Calculated properties

According to r²SCAN, Ca6AuIn2 [#136] has a real dielectric function ε1(633 nm) of -11 and an imaginary part of the relative permittivity at 633 nm of 13.